NiIn2 (space group Fm-3m)
functional: HISS
elastic stiffness c44: 36.64 GPa
Poisson's ratio (Voigt–Reuss–Hill average): 0.315
speed of sound (longitudinal, polycrystalline): 4.259 km/s
isotropic aggregate V<sub>S</sub>: 2.216 km/s
elastic Debye temperature θ<sub>D</sub>: 275.6 K

ordered Ba<sub>0.5</sub>Sr<sub>0.5</sub>La<sub>2</sub>ZnO<sub>5</sub> (space group #97)
functional: WC
remark: doubtful: it includes the strain energy of another functional's geometry
formation energy: -3.06 eV per atom

Zn<sub>4</sub>SeS<sub>3</sub>Br<sub>4</sub> (space group #1)
functional: PET-MAD-S 1.6+D3(BJ) (machine-learned potential)
lowest Γ-point phonon frequency excluding acoustic modes (imaginary reported as negative): 40.82 cm-1

K2Cd2OSe2 (space group C2/m)
functional: SevenNet-0 (machine-learned potential)
lowest Γ-point phonon frequency excluding acoustic modes (imaginary reported as negative): 57.54 cm-1